Simulation summary

Formula  Symmetry  System  Functional  Remark  Result
wurtzite GaN  -  complex of a Ga-site vacancy and Fe on the Ga site, N↑ − N↓ equivalent to 5 μB at q = -1 and 6 μB at q = -2  HSE  may be a broken-symmetry spin state; the spin is unsure  mass-weighted displacement ΔQ between charge states -1 and -2 1.25 amu^½ Å; max. atomic displacement, -1/-2 0.09 Å
β-Ga2O3  -  complex of an O-site vacancy and Sn on the Ga site, on a 6-coordinated Ga (⟨Ga–O⟩ = 2.00 Å) and a 4-coordinated O (⟨O–Ga⟩ = 2.01 Å), M = 1 μB (q = +2) and 0 μB (q = +1), metastable structure at q = +2, +1  DD-r²SCAN  one charge is never the lowest (negative U); the pair isn't bound at some charges  mass-weighted displacement ΔQ between charge states +2 and +1 4.14 amu^½ Å; max. atomic displacement, +2/+1 0.33 Å
bixbyite In2O3  -  complex of an interstitial H atom and N on the O site, net spin moment: 1 μB for charge +1, 0 μB for charge 0, metastable defect configuration for charge +1  HISS  one charge is never the lowest (negative U)  mass-weighted displacement ΔQ between charge states +1 and 0 2.75 amu^½ Å; max. atomic displacement, +1/0 0.15 Å
β-Si3N4  -  complex of Ti on the Si site and C on the Si site, net spin moment: 1 μB for charge -1, 0 μB for charge -2, metastable defect configuration for charge -1  r²SCAN  the spin is unsure  mass-weighted displacement ΔQ between charge states -1 and -2 2.01 amu^½ Å; max. atomic displacement, -1/-2 0.34 Å
monoclinic HfO2  -  complex of an interstitial Cu atom and Sc on the Hf site, N↑ − N↓ equivalent to 1 μB at q = -1 and 0 μB at q = -2  HISS  one charge is never the lowest (negative U)  mass-weighted displacement ΔQ between charge states -1 and -2 2.56 amu^½ Å; max. atomic displacement, -1/-2 0.14 Å
interstitial O near the interfaces of the Si(110)/SiO2/HfO2 stack  -  1.6 Å into the amorphous HfO2 from interface 3, the second interface of SiO2 with HfO2, bonded to 2 Hf + 1 O at charge 0, bonded to 3 Hf at charge -2  HSE  one site in one model; one charge is only metastable; the defect moves or rebonds away from this site; this method missed its lab check; includes rebonding  mass-weighted displacement ΔQ between charge states 0 and -2 14.2 amu^½ Å
zinc-blende ZnSe  F-43m  Se on Zn's site, net spin 0 μB at charge +2 and 1 μB at charge +1  DD-r²SCAN  -  mass-weighted displacement ΔQ between charge states +2 and +1 5.37 amu^½ Å; max. atomic displacement, +2/+1 0.52 Å
bixbyite Y2O3  -  N on the O site, N↑ − N↓ equivalent to 0 μB at q = +1 and 1 μB at q = 0  HSE  one charge is never the lowest (negative U); the spin is unsure  mass-weighted displacement ΔQ between charge states +1 and 0 5.60 amu^½ Å; max. atomic displacement, +1/0 0.82 Å
nitrogen vacancy near the interface of silicon (001) with Si2N2O  -  distance to interface 1 = 2.4 Å, in a-Si2N2O, Si coordination number 3  HSE  one site in one model; one charge is only metastable; the defect moves or rebonds away from this site; this method missed its lab check; includes rebonding  mass-weighted displacement ΔQ between charge states +1 and -1 14.0 amu^½ Å
diamond cubic Si  Fd-3m  In on Si's site next to interstitial Cr, net spin 4 μB at charge +1 and 5 μB at charge 0  HSE  -  mass-weighted displacement ΔQ between charge states +1 and 0 1.62 amu^½ Å; max. atomic displacement, +1/0 0.10 Å
α-quartz SiO2  -  complex of Ge on the Si site and B on the Si site, net spin moment: 1 μB for charge -2, 0 μB for charge -3, metastable defect configuration for charge -2  HSE  it has rearranged away from the named sites; one charge is never the lowest (negative U); the pair isn't bound at some charges; an unsure charge correction  mass-weighted displacement ΔQ between charge states -2 and -3 2.74 amu^½ Å; max. atomic displacement, -2/-3 0.28 Å
interstitial O atom in the vicinity of the a-HfO2/a-In2O3 interface  -  a-In2O3, 2.9 Å from interface 2, bonding 1 Hf + 2 In (charge +1) / 4 In (charge -2)  HSE  one site in one model; one charge is only metastable; the glass itself may hold the carrier; the defect moves or rebonds away from this site; not converged with the cell's size; this method missed its lab check; includes rebonding  mass-weighted displacement ΔQ between charge states 0 and -2 29.4 amu^½ Å
magnesium oxide (MgO)  Fm-3m  C on the O site, N↑ − N↓ equivalent to 2 μB at q = +2 and 3 μB at q = +1  r²SCAN  one charge is never the lowest (negative U)  mass-weighted displacement ΔQ between charge states +2 and +1 5.34 amu^½ Å; max. atomic displacement, +2/+1 0.94 Å
H_i in the interface region of HfO2 on In-terminated InAs(001)  -  4.7 Å into the amorphous HfO2 from interface 2, the lower cation-terminated (001) face of InAs against HfO2, bonded to 1 O at charge +1, bonded to 2 Hf at charge -1  HSE  one site in one model; one charge is only metastable; this method missed its lab check; includes rebonding  mass-weighted displacement ΔQ between charge states 0 and -1 9.5 amu^½ Å
monoclinic ZrO2  -  As on the O site, O site with 3 Zr ligands, mean bond length 2.09 Å, net spin moment 1 μB when the charge is 0 and 0 μB when it is -1  HISS  it has rearranged away from the named sites; one charge is never the lowest (negative U)  mass-weighted displacement ΔQ between charge states 0 and -1 2.20 amu^½ Å; max. atomic displacement, 0/-1 0.16 Å
hexagonal BN  -  B-on-N antisite defect, N↑ − N↓ equivalent to 0 μB at q = 0 and 1 μB at q = -1  r²SCAN  -  mass-weighted displacement ΔQ between charge states 0 and -1 1.15 amu^½ Å; max. atomic displacement, 0/-1 0.11 Å
wurtzite AlN  P6_3mc  complex of an Al-site vacancy and Ca on the Al site, net spin moment: 1 μB for charge -1, 2 μB for charge -2, metastable defect configuration for charge -1  HISS  may be a broken-symmetry spin state; the pair isn't bound at some charges  mass-weighted displacement ΔQ between charge states -1 and -2 1.37 amu^½ Å; max. atomic displacement, -1/-2 0.13 Å
diamond (C)  -  Au on a lattice site, N↑ − N↓ equivalent to 2 μB at q = +1 and 3 μB at q = 0  r²SCAN  the spin is unsure  mass-weighted displacement ΔQ between charge states +1 and 0 1.04 amu^½ Å; max. atomic displacement, +1/0 0.08 Å
hexagonal La2O3  P-3m1  Ni on the La site, N↑ − N↓ equivalent to 6 μB at q = +3 and 5 μB at q = +2  HISS  the same atoms are lower as another defect; the spin is unsure  mass-weighted displacement ΔQ between charge states +3 and +2 3.61 amu^½ Å; max. atomic displacement, +3/+2 0.17 Å
zinc blende SiGe  -  interstitial Cu atom, ordered alloy, total magnetic moment 0 μB for q = +1 and 1 μB for q = 0  DD-r²SCAN  -  mass-weighted displacement ΔQ between charge states +1 and 0 0.42 amu^½ Å; max. atomic displacement, +1/0 0.02 Å
InGaZnO4  P2/m  Hf on In's site next to W on In's site, with its cations ordered, on the In site with 6 O neighbours at a mean 2.19 Å and the In site with 6 O neighbours at a mean 2.19 Å, net spin 1 μB at charge +3 and 2 μB at charge +2, in a metastable form at charge +2  HSE  the pair isn't bound at some charges  mass-weighted displacement ΔQ between charge states +3 and +2 4.14 amu^½ Å; max. atomic displacement, +3/+2 0.42 Å
4H-SiC  P6_3mc  complex of an interstitial H atom and a C-site vacancy, at the h site of C, total magnetic moment 1 μ_B for q = +2 and 0 μ_B for q = +1, metastable configuration for q = +1  r²SCAN  one charge is never the lowest (negative U)  mass-weighted displacement ΔQ between charge states +2 and +1 1.73 amu^½ Å; max. atomic displacement, +2/+1 0.18 Å
α-Al2O3  -  complex of an O-site vacancy and Ge on the Al site, N↑ − N↓ equivalent to 1 μB at q = +2 and 0 μB at q = +1  r²SCAN  one charge is never the lowest (negative U)  mass-weighted displacement ΔQ between charge states +2 and +1 3.82 amu^½ Å; max. atomic displacement, +2/+1 0.42 Å
anatase TiO2  -  Co on the Ti site, N↑ − N↓ equivalent to 4 μB at q = -1 and 3 μB at q = -2  HISS  -  mass-weighted displacement ΔQ between charge states -1 and -2 1.44 amu^½ Å; max. atomic displacement, -1/-2 0.18 Å
O_i in the interface region of Al2O3 on Ga-terminated GaAs(001)  -  0.5 Å into the GaAs from interface 2, the lower cation-terminated (001) face of GaAs against Al2O3, bonded to 1 As + 1 Ga at charge 0, bonded to 1 Al + 2 Ga at charge -2  HSE  one site in one model; one charge is only metastable; its depth differs with its charge; this method missed its lab check; includes rebonding  mass-weighted displacement ΔQ between charge states 0 and -1 14.9 amu^½ Å
zinc blende AlAs  -  Ti on the Al site, N↑ − N↓ equivalent to 1 μB at q = 0 and 2 μB at q = -1  HSE  -  mass-weighted displacement ΔQ between charge states 0 and -1 1.21 amu^½ Å; max. atomic displacement, 0/-1 0.05 Å
HfZrO4  Pc  Mg on Hf's site next to a vacancy of O, on the O site with 2 Hf + 1 Zr neighbours at a mean 2.11 Å, net spin 1 μB at charge +1 and 0 μB at charge 0  HISS  one charge is never the lowest (negative U)  mass-weighted displacement ΔQ between charge states +1 and 0 2.83 amu^½ Å; max. atomic displacement, +1/0 0.19 Å
zincite (ZnO)  -  Te on the O site, N↑ − N↓ equivalent to 0 μB at q = +2 and 1 μB at q = +1  DD-r²SCAN  -  mass-weighted displacement ΔQ between charge states +2 and +1 7.97 amu^½ Å; max. atomic displacement, +2/+1 0.86 Å
zinc blende BAs  -  vanadium on the B site, net spin moment: 2 μB for charge 0, 3 μB for charge -1, metastable defect configuration for charge -1  HISS  -  mass-weighted displacement ΔQ between charge states 0 and -1 2.90 amu^½ Å; max. atomic displacement, 0/-1 0.23 Å
diamond-cubic Ge  Fd-3m  S on Ge's site next to a vacancy of Ge, net spin 1 μB at charge -1 and 0 μB at charge -2  HSE  less sure for a partly filled level; depends on the cell's size  mass-weighted displacement ΔQ between charge states -1 and -2 1.68 amu^½ Å; max. atomic displacement, -1/-2 0.07 Å
interstitial H near the interface of ZrO2/SiO2 on Si(001)  -  2.1 Å into the amorphous SiO2 from interface 2, the first interface of SiO2 with ZrO2, bonded to 1 O at charge +1, bonded to 1 Zr at charge -1  HSE  one site in one model; this method missed its lab check; includes rebonding  mass-weighted displacement ΔQ between charge states +1 and -1 11.4 amu^½ Å
3C-GaP  -  vanadium on the Ga site, N↑ − N↓ equivalent to 2 μB at q = 0 and 3 μB at q = -1  DD-r²SCAN  -  mass-weighted displacement ΔQ between charge states 0 and -1 2.01 amu^½ Å; max. atomic displacement, 0/-1 0.18 Å